{"compound": "Ti₄SnS₁₀", "space_group": "C2/m, no. 12", "system": "(001) in-plane biaxial strain of +1.2%", "method": "rev-vdW-DF2", "remark": "doubtful: the gap is so narrow that the bands may be crossed or inverted", "computed smallest direct gap [eV]": 0.223}